Computed values

crystal & space group & theory & electron-phonon resistivity at 300 K [uOhm cm] \\
\hline
Ga2Cu2Sr & I4/mmm, #139 & DFT (r2SCAN) & 16.0 \\
VTi2B4 & Imm2, #44 & DFT (r2SCAN) & 13.1 \\
Ga4Li5 & P-3m1, #164 & DFT (r2SCAN) & 13.0 \\
ZrNi2Si2 & I4/mmm & DFT (PBEsol) & 12.1 \\
Sc2PtN2 & I4/mmm, #139 & DFT (r2SCAN) & 9.9 \\
TcReNb2 & Fm-3m, #225 & DFT (r2SCAN) & 4.5 \\
inverse perovskite TlCa3N & - & DFT (PBEsol) & 37.9 \\
SrAg & Cmcm & DFT (PBEsol) & 11.4 \\